[r2SCAN meta-GGA] orthorhombic Fe₁₀ScSi₂ (Immm, orthorhombic): NN Fe–Fe separation = 2.36 Å, minimum Fe–Si interatomic distance = 2.38 Å, minimum Sc–Fe interatomic distance = 2.90 Å
[r2SCAN meta-GGA] orthorhombic Au₂CaBa (Amm2, orthorhombic): real part ε_1 of the complex permittivity for 633 nm light = -3.6, imaginary dielectric function ε_2(633 nm) = 6.6
[r2SCAN meta-GGA] orthorhombic Ba₂CO₃F₂ (Pbcn, orthorhombic): elastic constant C44 = 27.4 GPa, elastic constant C55 = 18.7 GPa, elastic constant C66 = 26.6 GPa
[r2SCAN meta-GGA] tetragonal Cd₄Pt₂Ba (P4₂/mnm, tetragonal): density of states at the Fermi level with spin-orbit coupling = 0.34 per eV per atom
[HSE06 hybrid DFT] orthorhombic Ag₂SiS₃ (Cmc2₁, orthorhombic): calculated bandgap energy = 2.36 eV
[r2SCAN meta-GGA] tetragonal Ga₂PdRh₄Sc (P4/mmm, tetragonal): net spin moment = 0.15 μ_B/atom
[r2SCAN meta-GGA] triclinic IrTeSe₂ (P1, triclinic): ΔH_f = -0.23 eV/atom
[r2SCAN meta-GGA] RbNaIn4 (P6/mmm): CIELAB lightness L* = 84, a* (CIELAB colour) = -2, b* value = 0.00, CIELAB chroma C* = 2
[r2SCAN meta-GGA] potassium nitrate phase IV: K 3p PDOS per atom integrated over occupied states = 6.0, centre of gravity of the occupied K 3p states with respect to the top of the valence band = -11.47 eV, N 2p PDOS per atom integrated over occupied states = 1.8, centre of gravity of the occupied N 2p states with respect to the top of the valence band = -7.67 eV, O 2p PDOS per atom integrated over occupied states = 4.5, centre of gravity of the occupied O 2p states with respect to the top of the valence band = -2.98 eV
[r2SCAN meta-GGA] hexagonal Mn₃Zr₃Ge₂Si (P6̄2m, hexagonal): unscreened intraband plasma energy = 2.10 eV, lowest principal unscreened plasma frequency = 1.57 eV, first (lowest) plasmon energy = 17.94 eV, opaque-surface solar absorptance α_sol = 48 %, luminous transmittance of a 10 nm thick film = 24 %, hyperbolic bandwidth = 0.00 eV
[r2SCAN+U] rhombohedral Cu₃NiO₆H₆Br₂ (R3̄m, rhombohedral): calculated E_g (direct) = 1.22 eV
[r2SCAN meta-GGA] triclinic PtNi₅Ti₆ (P1̄, triclinic): Fermi-level DOS projected onto Ti 3d orbitals (per eV per Ti atom) = 0.87, Fermi-level DOS projected onto Ni 3d orbitals (per eV per Ni atom) = 0.47, Fermi-level DOS projected onto Pt 5d orbitals (per eV per Pt atom) = 0.20
[r2SCAN meta-GGA] TiFe4Si3 (P4/mmm): electron effective mass = 2.80 m_e
[r2SCAN meta-GGA] ZrPdZn2 (P21/m): ΔH_f = -0.47 eV/atom
[r2SCAN meta-GGA] rhombohedral Bi₆SbO₁₂ (R3̄, rhombohedral): Bi 6s PDOS per atom integrated over occupied states = 1.7, mean energy of the filled bismuth 6s states measured from the Fermi level = -8.07 eV, Bi 6p PDOS per atom integrated over occupied states = 1.3, mean energy of the filled bismuth 6p states measured from the Fermi level = -3.68 eV, Sb 5s PDOS per atom integrated over occupied states = 0.7, mean energy of the filled antimony 5s states measured from the Fermi level = -7.98 eV
[r2SCAN meta-GGA] Sr4Al5 (P63/mmc): imaginary dielectric function ε_2 (interband only) at 0.5 eV = 48, imaginary dielectric function ε_2 (interband only) at 0.75 eV = 40, imaginary dielectric function ε_2 (interband only) at 1 eV = 30, imaginary dielectric function ε_2 (interband only) at 1.25 eV = 29, imaginary dielectric function ε_2 (interband only) at 1.5 eV = 21, imaginary dielectric function ε_2 (interband only) at 2 eV = 20
[r2SCAN meta-GGA] LaRh6Ge4 (P-6m2): maximum ρλ over the transport axes = 25.5 ×10⁻¹⁶ Ω m²
[r2SCAN meta-GGA] orthorhombic GaRu₂Y₆ (Immm, orthorhombic): mean net atomic charge of Y from Bader analysis = 1.19 e, mean net atomic charge of Ru from Bader analysis = -2.46 e, mean net atomic charge of Ga from Bader analysis = -2.19 e
[r2SCAN+rVV10] Cs2LiGeBr5 (Cmc21): absolute value of the nuclear quadrupole coupling constant of germanium = 29.2 MHz, Ge NQR frequency ν_NQR (highest line) = 4.84 MHz
[r2SCAN+U] SrZnMnF6 (P312): minimum Zn–F interatomic distance = 2.03 Å, minimum Mn–F interatomic distance = 2.11 Å, minimum Sr–F interatomic distance = 2.44 Å
[r2SCAN meta-GGA] cubic AlPtSr (P2₁3, cubic): EFG tensor eigenvalue V_zz for Sr = 0.17 ×10²¹ V/m², electric field gradient asymmetry η at the strontium nucleus = 0.00, absolute value of the nuclear quadrupole coupling constant of strontium = 1.23 MHz, Sr NQR frequency ν_NQR (highest line) = 0.206 MHz, EFG tensor eigenvalue V_zz for Al = 4.59 ×10²¹ V/m², electric field gradient asymmetry η at the aluminum nucleus = 0.00
[r2SCAN meta-GGA] BaRhIrGa2 (I-4m2): reflectance at 450 nm = 49 %, reflectance at 550 nm = 50 %, reflectance at 633 nm = 52 %, reflectance at 650 nm = 52 %
[r2SCAN meta-GGA] orthorhombic In₅Rh₆Hf (Cmmm, orthorhombic): EFG tensor eigenvalue V_zz for Hf = -1.55 ×10²¹ V/m², electric field gradient asymmetry η at the hafnium nucleus = 0.35, absolute value of the nuclear quadrupole coupling constant of hafnium = 127 MHz, Hf NQR frequency ν_NQR (highest line) = 26.8 MHz
[r2SCAN+U] tetragonal NiMg₆CaO₈ (P4/mmm, tetragonal): shear modulus of elasticity = 117 GPa, E-modulus = 282 GPa, lateral contraction ratio ν = 0.20, mass density = 3.88 g/cc, bulk modulus −V(∂P/∂V) = 159 GPa, universal anisotropy factor A_U = 0.04